Computed values

Task: estimate the PBEsol result for Sc3GaO (Pm-3m).
Answer: bulk elastic modulus 114 GPa